Computed values

Q: What does r2SCAN give for Si on Hf's site next to interstitial O in HfZrO4 (Pc) (polar orthorhombic phase, Hf and Zr in alternate (001) planes, charge -2, on the O site with 2 Hf at 2.04 to 2.13 Å and 1 Zr at 2.17 Å and the O site with 2 Zr at 2.03 to 2.16 Å and 1 Hf at 2.13 Å)?
A: The Bader charge of O (one atom 4.0 Å from the defect's centre) is -1.28 e, the Bader charge of O (mean over 2 atoms 4.1 Å from the defect's centre) is -1.31 e, the Bader charge of Hf (one atom 4.6 Å from the defect's centre) is 2.65 e, the Bader charge of O (one atom 4.7 Å from the defect's centre) is -1.30 e and the Bader charge of Zr (one atom 5.0 Å from the defect's centre) is 2.65 e.

Task: estimate the ωB97M-V/SMD//B3LYP-D4 result for the second intermediate in the aqueous cleavage of the Si-O bond of SiF-O at a corner of the cage Si4O6, whose other corners bear H (a cluster model of SiO2) by water (3 further explicit waters, in pure water, associative path; at this point: adduct).
Answer: Si-O Wiberg bond order (bond to the leaving group) 0.54, intrinsic atomic orbital charge on the central Si 1.90 e and intrinsic atomic orbital charge on the leaving O -1.04 e

Q: What does PBE0-D3(BJ) give for the gas-phase reaction PH2I → PH + HI (remark: not checked against measurements; the products need a change of spin)?
A: The activation enthalpy at 298 K (one step) is 269.1 kJ/mol and the activation entropy at 298 K and 1 bar (one step) is 47 J/(mol K).

Task: estimate the r2SCAN result for a freestanding 5.07-nm-thick (111)-oriented thin film of Al (#225) (22 ML, T = 300 K, I ∥ [10-1], atomic-sphere projection).
Answer: share of the ballistic conductance (layer 7 from the top) 4.3 %, share of the ballistic conductance (layer 8 from the top) 4.4 %, share of the ballistic conductance (layer 9 from the top) 4.4 %, share of the ballistic conductance (layer 10 from the top) 4.4 % and share of the ballistic conductance (layer 11 from the top) 4.5 %

Task: estimate the HSE06 + transition-state theory with a kT/h prefactor result for non-defect O atom near the interface of a-InGaZn₄O₇ with an a-HfO₂ overlayer (6.6 Å into the amorphous InGaZn4O7 from interface 2, total charge +1, reaction: O-H → H on another O, sought towards the channel's middle) (remark: one path at one site in one model; not checked against measurements).
Answer: log10 of the zero-point-corrected reverse rate per second (at 125 °C) 9.1 and log10 of the zero-point-corrected reverse rate per second (at 400 °C) 10.9

Q: What does PBEsol give for the (21-34) TB in h.c.p. Os (remark: not checked against measurements)?
A: The work of separation is 5.97 J/m².

Q: What does scalar-relativistic LDA give for a pair of neutral Si and Cd atoms in vacuum (lowest state found, referenced to the free atoms) (remark: not checked against measurements)?
A: The interaction energy (0.5 Å apart) is 1245.9 eV, the interaction energy (0.6 Å apart) is 717.0 eV, the interaction energy (0.7 Å apart) is 441.2 eV, the interaction energy (0.8 Å apart) is 277.1 eV, the interaction energy (0.9 Å apart) is 169.7 eV and the interaction energy (1 Å apart) is 104.9 eV.

Q: What does r2SCAN+rVV10//rev-vdW-DF2 give for Ni(CO)2 adsorbed on Ni/Si-terminated NiSi(111) (remark: the same calculation in rev-vdW-DF2 missed its lab check)?
A: The formation energy (against Ni(s), CH4(g), H2O(g) and H2(g)) is 2.87 eV.